Calculated properties

optB88-vdW//r²SCAN+rVV10 predicts that tetrakis(dimethylamido)hafnium adsorbed on a full inhibitor layer of CF3C2H4SH (bound by CF3C2H4SH + OH* → C3H4SF3* + H2O; 3.3 per nm²), less one molecule per cell, on a-HfO2 slab with 6.7 surface OH per nm² (surface cell area 1.19 nm²) (remark: not checked against measurements; one patch of a glass that a learned potential made) has a non-dissociative adsorption energy (negative if bound) of -1.04 eV.
r²SCAN+rVV10 gives HfCl4 adsorbed on a full inhibitor layer of CF3C2H4SH (bound by CF3C2H4SH → C3H4SF3* + ½ H2; 5.7 per nm²) on clean Ru(0001) (surface cell area 1.57 nm²) (remark: not checked against measurements) a non-dissociative adsorption energy (negative if bound) of -0.34 eV.